Calculated properties

[HSE06] BaHBrCl in Pm, No. 6, at 2 GPa: longest distance from Br to its first shell of neighbours = 3.775 Å, change in volume = -6.129 %
[r²SCAN] RbK2NaBr4 in P2/m, +3% biaxial strain in the (001) plane: longest distance from Br to its first shell of neighbours = 3.444 Å, strain normal to the (001) plane = -3.186 %
[PBEsol] RbC2N2Br in C2/m, -2.25% biaxial strain in the (001) plane: longest distance from Br to its first shell of neighbours = 2.096 Å
[r²SCAN] Na₂GeBr₂Cl₂ in Cmmm, No. 65, +3% uniaxial strain along [010]: longest distance from Br to its first shell of neighbours = 3.063 Å, mean transverse strain = -0.461 %
[r²SCAN+D3(BJ)] ordered AuBr₁.₅Cl₀.₅ in Pm, No. 6, at 2 GPa: longest distance from Br to its first shell of neighbours = 2.554 Å, change in volume = -9.315 %
[r²SCAN] HfCs₂Cl₄Br₂ in C2/m, No. 12, +1% biaxial strain in the (100) plane: longest distance from Br to its first shell of neighbours = 2.626 Å, strain normal to the (100) plane = -0.528 %
[r²SCAN+D3(BJ)] SnBr2I2 in C2/c, at 3 GPa: longest distance from Br to its first shell of neighbours = 2.467 Å, change in volume = -18.77 %
[r²SCAN+D3(BJ)] SbI₃Br₂Cl₆ in P-1, No. 2: longest distance from Br to its first shell of neighbours = 2.507 Å